DFT results

Ni3Al (space group Pm-3m), interstitial Cl, most stable site, Cl next to 6 Ni by r2SCAN meta-GGA (remark: run without spin, though r2SCAN would give the crystal moments) -> Bader charge of Cl -0.72 e, Bader volume of Cl 11.7 Å³
a-InGaZnO (In:Ga:Zn = 2:3:1) with one O atom replaced by N, on a fourfold-coordinated O site with Ga (1.86, 2.06 Å) and In (2.20, 2.23 Å) neighbors in the defect-free host by DD-PBE0 (remark: a learned potential made the glass; not checked against measurements, and a related check on crystals missed; a single hole may be bound too weakly; one site in one model) -> effective correlation energy U -0.53 eV
amorphous phase of Si3N4, reaction Si-N + H2S → Si-SH + H-N of one molecule with one Si-N bond, in the product state after cleavage of one typical Si–N bond (length 1.65 Å, Si–N–Si angle 129°, Si center bound to 4 N, departing N to 2 Si) by r2SCAN+rVV10 (remark: a learned potential made the glass; other bonds change too; the attacked bond doesn't fully break) -> Bader charge of the attacked Si 3.12 e, Bader charge of the leaving N -1.98 e, Bader charge of the molecule's S -0.83 e, Bader charge of the transferred H 0.42 e
aq. reaction producing H2 + GeF(OH)2(SiH3) from HF + GeH(OH)2(SiH3), un-ionized molecules at 1 M in pure water, without explicit solvation by r2SCAN-D4/SMD//B3LYP-D4 (remark: checked against only a few measurements; the continuum hydrates HF too weakly) -> Gibbs energy of reaction at 25 °C -65.3 kJ/mol
AlN (wurtzite), In content 16.7% of cation sites, (0001)-oriented film at +1% biaxial strain, single Al40In8N48 special quasirandom structure, monodomain by r2SCAN meta-GGA (remark: the same calculation in r2SCAN+rVV10 missed its lab check) -> piezoelectric constant d33,f of a clamped film (along its normal) 4.47 pm/V
α-Ti (space group P63/mmc), Au on Ti's site by r2SCAN meta-GGA (remark: the same calculation in PBEsol missed its lab check) -> relaxation volume -1.8 Å³, slope of the formation energy with tensile biaxial strain in the (001) plane 41 meV/%, slope of the formation energy with tensile strain under uniaxial stress along [100] 13 meV/%
gas-phase reaction SiHCl3 + N2H4 → SiCl3NHNH2 + H2 by CCSD(T)//ωB97X-D3(BJ) (remark: the same calculation in ωB97M-V missed its lab check on activation energies) -> activation enthalpy at 298 K (from separated reactants, singlet path) 142.5 kJ/mol
gas-phase ion-pair formation e⁻ + MoCl2(OEt) → MoCl(OEt)⁺ + Cl⁻ + e⁻ by PBE0-D3(BJ)//ωB97X-D3(BJ) (remark: not checked against measurements) -> thermochemical threshold energy at 0 K 7.99 eV
transition state for conversion of WOCl4 and N2H4 into WO(NH2NH)Cl3 and HCl by homogeneous vapor-phase protonolysis, on the singlet potential energy surface by ωB97X-D3(BJ) -> W-Cl distance (breaking bond) 2.81 Å, W-Cl Mayer bond order (breaking bond) 0.36, H-N distance (breaking bond) 1.42 Å, H-N Mayer bond order (breaking bond) 0.26, W-N distance (forming bond) 2.09 Å, W-N Mayer bond order (forming bond) 1.35
adsorbate-free monoclinic HfO2(-111) surface, ordered monolayer of the carboxylic acid C12H24O3 (R-COOH → RCOO* + H*, R = 11-hydroxyundecyl, H* on a surface anion), coverage 4.58 molecules nm⁻², 2 per surface cell by optB88-vdW on rev-vdW-DF2 geometries (remark: this kind of calculation missed its lab check; such changes were mostly too negative) -> change in work function on coating (the step in the vacuum level, with no band bending) -0.50 eV
the gas-phase reaction InH2(nPr) → InH + C3H8 by r2SCAN-D4//PBE0-D3(BJ) (remark: not checked against measurements) -> reaction enthalpy at 298 K -19.4 kJ/mol
H2O2 adsorbate on a hydroxylated monoclinic ZrO2(-111) surface with a bridging OH coverage of 4.5 per nm², coverage 0.75 per nm², reacted: split into O2H (on Zr) and H (on O), 1 O-H bond opened by ωB97M-V//r2SCAN+rVV10 (remark: not checked against measurements; other products may be lower) -> reactive adsorption energy from the gas (negative if exothermic) -1.54 eV
gaseous GaHCl, name: chlorohydridogallium by CCSD(T)//ωB97X-D3(BJ) (remark: not checked against measurements) -> vertical ionization energy 8.61 eV, adiabatic ionization energy 7.53 eV, vertical electron affinity 1.49 eV, adiabatic electron affinity 1.99 eV, anion vertical detachment energy 2.42 eV
gaseous Mo(O)Et, name: ethyloxomolybdenum by B2GP-PLYP-D3(BJ)//ωB97X-D3(BJ) (remark: not checked against measurements) -> vertical ionization energy 7.20 eV
5-layer stack of WSe2 in AbA BcB CbC BcB CaC stacking, atomic planes listed from the bottom, A/B/C for anions and a/b/c for cations by HSE06 on r2SCAN+rVV10 geometries (remark: not checked against measurements) -> mean electrostatic potential at layer 2's atoms minus layer 1's (from the bottom) -36.4 mV, mean electrostatic potential at layer 3's atoms minus layer 2's (from the bottom) -0.5 mV, mean electrostatic potential at layer 4's atoms minus layer 3's (from the bottom) -0.6 mV, mean electrostatic potential at layer 5's atoms minus layer 4's (from the bottom) -51.2 mV
ZnF2(110) with one added ZnF2 unit, reaction Zn* + F* + Hhfac(g) → Zn(hfac)* + HF(g) at the added Zn atom (originally bonded to 5 F), 1.65 nm² cell by RPBE//r2SCAN+rVV10 (remark: not checked against measurements) -> reaction energy of the ligand's uptake 0.00 eV
gaseous Ni(CO)(NMe3), name: carbonyl(trimethylamine)nickel by ωB97M-V//ωB97X-D3(BJ) (remark: not checked against measurements) -> adiabatic ionization energy 5.90 eV
a shorted capacitor of polar (Pca21) Hf0.5Zr0.5O2 (001) between Ti-ended TiN(111) electrodes, 8 cation planes thick, ordered alloy, rock-salt TiN strained to fit the film, abrupt single-domain model, polarization counted from cubic fluorite, with 1/6 O removed for each outermost cation at its top interface, polarized toward the top interface, planes counted from the interface that the polarization points away from by r2SCAN+rVV10 (remark: not checked against measurements) -> out-of-plane polar cation-anion offset in cation plane 2 0.25 Å, out-of-plane polar cation-anion offset in cation plane 3 0.26 Å, out-of-plane polar cation-anion offset in cation plane 4 0.26 Å, out-of-plane polar cation-anion offset in cation plane 5 0.26 Å, out-of-plane polar cation-anion offset in cation plane 6 0.25 Å, out-of-plane polar cation-anion offset in cation plane 7 0.24 Å
loss of one H atom from adsorbed CH3C(O)CHCCH2 to the Al/Ir-terminated IrAl(110) surface, leaving CH3C(O)CHCCH* and H* by harmonic transition-state theory on RPBE//rev-vdW-DF2 -> log10 of the forward rate constant in s⁻¹ (200 °C) 7.1, log10 of the forward rate constant in s⁻¹ (300 °C) 8.1, log10 of the forward rate constant in s⁻¹ (400 °C) 8.8, log10 of the backward rate constant in s⁻¹ (300 °C, per site at unit coverages) 4.9, log10 of the reaction probability per collision from the gas (300 °C) 0.0
formation of SiOC(CF3)(CHC(CF3)(O))* and CH3* from Si(CH3)(OC(CF3)(CHC(CF3)(O)))* on the (111) surface of copper by harmonic transition-state theory on RPBE//rev-vdW-DF2 -> log10 of the forward rate constant in s⁻¹ (200 °C) -3.2, log10 of the forward rate constant in s⁻¹ (300 °C) -0.4, log10 of the forward rate constant in s⁻¹ (400 °C) 1.5, log10 of the backward rate constant in s⁻¹ (300 °C, per site at unit coverages) 10.4
rhombohedral YOF, carbon at an interstitial site by HSE06 hybrid DFT (remark: a further charge may be stable; a lower state may be missing; this method missed its lab check) -> highest stable charge 4 e, lowest stable charge 0.00 e
amorphous phase of InGaZnO4 (270 K/ps quench), Ga atom (neighbours O at 1.84, 1.85, 1.86 and 1.93 Å; nearest metal Zn at 2.92 Å; 4.05 Å from the defect) at an O vacancy (charge +1; the missing O was bonded to 1 In and 2 Ga; nearest metals Ga at 1.5 Å, Ga at 1.7 Å, In at 2.4 Å, In at 3.4 Å and In at 3.7 Å) by LAK on r2SCAN geometries (remark: not checked against measurements; a learned potential made the glass; the isotropic part lacks core polarization; this form is never the stable one in HSE06) -> isotropic ⁶⁹Ga hyperfine coupling 97.0 MHz, principal ⁶⁹Ga hyperfine value (smallest in size) 92.0 MHz, principal ⁶⁹Ga hyperfine value (middle in size) 92.0 MHz, principal ⁶⁹Ga hyperfine value (largest in size) 107 MHz
anatase TiO2, oxygen-site nitrogen by r2SCAN with HSE06 band edges (remark: an unsure finite-size correction; the host's gap is unsure; this method missed its lab check) -> transition level above valence band (+5/+4) 1.68 eV, transition level below conduction band (+5/+4) 1.96 eV
bare tungsten(110), reaction HfCl4 → HfCl3* + Cl* at a full inhibitor layer of tris(dimethylamino)(methyl)silane (bound by SiMe(NMe2)3 → SiC5H15N2* + C2H6N*; 1.3 per nm²), less one molecule per cell,, at a gas pressure of 10 Pa, in a 1.48 nm² simulation cell by transition-state theory on rev-vdW-DF2//r2SCAN+rVV10 (remark: not checked against measurements; the product can fall back, so it assumes a further step that takes 1 s; with estimated vibrations) -> log10 of the net rate per site in s⁻¹, ignoring competing reactions (150 °C) -3.3, log10 of the net rate per site in s⁻¹, ignoring competing reactions (250 °C) -2.6, log10 of the net rate per site in s⁻¹, ignoring competing reactions (350 °C) -2.1